AlInSc3N5 [R3m, No. 160] | r2SCAN | harmonic mean of the directional hole effective masses: 0.661 m_0
4H-SiC [P63mc], +2.4% uniaxial strain along [11-20] | PBEsol | strain energy Es: 8.199 meV/atom | uniaxial normal stress (compression negative): 10.57 GPa
Hf4CN3 [P-3m1, No. 164] | PET-OMat-S (machine-learned potential) | cell volume per atom: 12.0 Å³/atom
GaGe2P [I-42d, No. 122] | N12 | cell volume per atom: 21.5 Å³/atom